DFT results

Formula  System  Theory  Remark  Log10 of the uptake rate on Ru(0001) over that on H-terminated cristobalite (150 °C)  Log10 of the uptake rate on Ru(0001) over that on H-terminated cristobalite (250 °C)  Log10 of the uptake rate on Ru(0001) over that on H-terminated cristobalite (350 °C)
bare Ru(0001) versus α-cristobalite SiO2(101) with 4.9 Si-H per nm²  initial uptake of tricarbonyl(trimethylenemethane)ruthenium with no inhibitor, precursor at 10 Pa  transition-state theory on rev-vdW-DF2//r2SCAN+rVV10 (no better than guessing on published processes)  this method missed its lab check on sticking probabilities; first steps on ideal surfaces, not a film's selectivity; this approach missed its lab check on selectivity; uptake on H-terminated cristobalite may be too high; uptake on Ru(0001) may be too high  22.6  18.9  16.3